Ba2PtZn6Al [R-3m] by r2SCAN → E_f -0.37 eV/atom
calcium lead hydride Ca3PbH2 [Cmcm, #63] by r2SCAN → E_f -0.73 eV/atom